IrPt₈ [I4/mmm] by PET-MAD-S 1.6 (machine-learned potential) -> VRH shear modulus G 52.10 GPa, Hill Young's modulus E_H 145.4 GPa, elastic constant C11 309.2 GPa, elastic constant C12 181.6 GPa, elastic constant C13 203.6 GPa, elastic constant C33 284.9 GPa
MgRh2Si [Cmcm], (001) surface, 7.0 Å film by r2SCAN -> mean density of states in a window of roughly ±0.2 eV centred on E_F 0.417 states/eV per atom
YNiCuSi2 [I-4m2] by r2SCAN -> average volume per atom 15 A^3/atom
Cu₂HfSe₃ [P2₁/m], nanosheet, 2 layers by HSE06+D3(BJ) -> theoretical lowest direct bandgap 1.185 eV, directional harmonic mean hole mass ⟨1/m_h*⟩⁻¹ 0.498 m_0